Simulation summary

Compound & Space group & Case & Theory & Remark & Average C–O bond length over 3 bonds to the defect C [Å] \\
\hline
α-Al2O3 & R-3c & C on Al's site, charge -1, C3 symmetry & HSE06 at r2SCAN's lattice & further local modes may be missing & 1.482 \\
α-quartz silica & - & C-Sn pair (C_{Si}–Sn_{Si}), C1-symmetric defect with net charge +1 & RPBE at r2SCAN's lattice & - & 1.293 \\